Within rev-vdW-DF2, the dissociation of adsorbed HCOOH into COOH* and H* on Ru(0001) bearing 1.3 2,4-dimethylpentadienyl per nm² (1.59 nm² cell, dmpd: 2,4-dimethylpentadienyl) (remark: this method missed its lab check on clean surfaces' barriers; the saddle has no imaginary mode on a rigid slab) is found to have an activation barrier from the adsorbed reactant of 0.26 eV and a reverse activation barrier from the separately adsorbed products of 1.04 eV. Within rev-vdW-DF2, NH3(ads) → NH2(ads) + H(ads) on Mo(321) at an I precoverage of 6.3 nm⁻² (surface cell area 1.11 nm²) (remark: this method missed its lab check on clean surfaces' barriers; the barrier may be too high, as the path starts above the reactants' lowest state; the layer rearranges into a higher form than its reference, and a lower one may exist) is found to have an activation barrier from the adsorbed reactant of 1.04 eV, a reverse activation barrier from the separately adsorbed products of 1.74 eV and an energy of the transition state less that on the clean surface, both relative to the gas of 0.58 eV. Within optB88-vdW//rev-vdW-DF2, the cleavage of Al(C2H5)Cl* into Al(C2H5)* and Cl* on the Al/Cu-terminated (101) surface of θ-phase CuAl2 (remark: the same calculation in rev-vdW-DF2 missed its lab check; the surface itself rearranges) is found to have an activation barrier from the adsorbed reactant of 0.32 eV. 1,3-CHD_ads → cyclo[CH2CHCHCHCHCH]_ads + H_ads on the (100) facet of Ir (chd: 1,3-cyclohexadiene) was studied in rev-vdW-DF2 (remark: this method missed its lab check), where its activation barrier from the adsorbed reactant equals 0.12 eV and its energy of the transition state relative to the gas-phase reactant equals -2.86 eV. Within optB88-vdW//rev-vdW-DF2, Rh(cyclo[C(CHCH3)CHCHCHCH])(cod)* → Rh(cod)* + cyclo[C(CHCH3)CHCHCHCH]* on Rh(211) (cod: 1,5-cyclooctadiene) (remark: the same calculation in rev-vdW-DF2 missed its lab check; a bond is so stretched that an adsorbate may be little more than its pieces; an adsorbate's ring lies on the surface, and has nearly left its metal) is found to have an activation barrier from the adsorbed reactant of 0.35 eV. Within r²SCAN+rVV10//rev-vdW-DF2, the elementary step AlHCl2* → AlHCl* + Cl* at the Al/Ru-terminated (110) surface of RuAl (remark: the same calculation in rev-vdW-DF2 missed its lab check; the slab's lower magnetic state isn't used) is found to have an activation barrier from the adsorbed reactant of 0.15 eV and an energy of the transition state relative to the gas-phase reactant of -3.16 eV. Within RPBE//rev-vdW-DF2, the surface step AlH3(N(CH3)3)* → AlH2(N(CH3)3)* + H* on the Al-terminated NiAl(100) surface is found to have an activation barrier from the adsorbed reactant of 0.51 eV and an energy of the transition state relative to the gas-phase reactant of -1.43 eV. the reaction SiH3CH3* → SiH2CH3* + H* on Si-terminated tetragonal WSi2(112) precovered with 12.9 O per nm² (1.24 nm² cell) was studied in RPBE//rev-vdW-DF2 (remark: the surface itself rearranges; may include a further rebuilding of the surface), where its activation barrier from the adsorbed reactant equals 1.43 eV, its reverse activation barrier from the separately adsorbed products equals 1.35 eV and its energy of the transition state relative to the gas-phase reactant equals 1.47 eV.